Computed values

Within LAK on r2SCAN geometries, an In atom (bonded to 5 O and 1 H; to 6 O without the defect; 2.30 Å from the defect) at an O vacancy holding two H (charge +2; as one H on metal and a hydroxyl; the missing O was bonded to 3 In and 1 Zn; nearest metals Zn at 1.7 Å, In at 2.2 Å, In at 2.3 Å, In at 2.5 Å and Zn at 3.0 Å) in InGaZnO₄ in the amorphous phase (remark: such values missed their lab check, which had only other elements; a learned potential made the glass) is found to have a quadrupole coupling C_Q of ¹¹⁵In of 216 MHz.